Calculated properties

PBEsol run on gallium oxide (Ga2O3) (#194), neutral F_i, 40-atom supercell finished: total spin magnetic moment of the cell = 0.999 Bohr magnetons, maximum site-projected spin moment = 0.444 Bohr magnetons